| Compound | Case | Functional | Remark | Result |
|---|---|---|---|---|
| Si–Si scission in Si(SiH3)F2-SiH3 (Si cluster model) by HO2⁻ in water without O–O scission | plus 3 explicit H2O, etchant conc. 1 M, proceeding associatively | ωB97M-V/SMD//B3LYP-D4 | this method missed its lab check; another of the molecules may react from a side branch more easily | in vacuo electronic energy contribution to the free energy of activation at 25 °C 83.6 kJ mol⁻¹; continuum solvation correction ΔΔG_solv to the free-energy barrier at 25 °C -7.0 kJ mol⁻¹; zero-point energy contribution to the Gibbs free energy of activation at 25 °C -16.7 kJ mol⁻¹; thermal enthalpy correction to ΔG‡ (excluding ZPE) at 25 °C 0.4 kJ mol⁻¹; −TΔS‡ at 25 °C 0.5 kJ mol⁻¹ |
| Ti_Ge-doped rutile-type GeO2 (P42/mnm) at 2.08% Ge-site occupancy (7.5×10^20 cm^-3) | neutral dopants in a periodic supercell, undoped r2SCAN lattice parameters, without SOC | TASK on r2SCAN geometries | not checked against measurements | ratio of doped to pristine conduction band velocity where E_F would lie with one electron per dopant, corrected for the array's zone folding 0.99; conduction-band unfolding weight at the nominal Fermi energy for one electron per impurity 97 %; fraction of conduction-band weight on titanium at the level one electron per dopant would fill to 0.5 %; replaced-atom character of the undoped conduction band at the energy corresponding to a filling of one electron per dopant 1.2 % |